| Formula | Symmetry | System | Method | Result | observed |
|---|---|---|---|---|---|
| monoclinic NaAgCuAuS2 | No. 9 | - | r2SCAN | atomic volume 20 Å³/atom | - |
| Cu2Zn2O3 | Amm2 | no spin | r²SCAN+U | theoretical density 5.85 g/cm^3 | - |
| rhombohedral In2Ge3Sb2 | No. 166 | - | r²SCAN+rVV10 | theoretical density 6.07 g/cm^3; energy above the lowest-energy combination of other phases 205 meV atom⁻¹; cohesive energy 3.20 eV/atom; Fermi-level density of states 0.28 per eV per atom | - |
| (111) tetragonal intermetallic Mo3Cr surface | No. 129 | - | r2SCAN | surface energy σ 3.0 J m⁻² | - |
| (011) orthorhombic Sc2SbSe surface | No. 59 | - | r2SCAN | surface energy σ 0.8 J m⁻² | - |
| cubic titanium niobium nitride TiNb3N4 | No. 221 | - | r2SCAN | calculated band-gap energy 0.0 eV | - |
| hexagonal barium magnesium telluride Ba3MgTe4 | No. 194 | - | r2SCAN | formation enthalpy -1.7 eV/atom | - |
| alpha-Fe2O3 | No. 167 | - | HSE06 | calculated band-gap energy 3.4 eV | band gap = 2.1 eV (300 K) |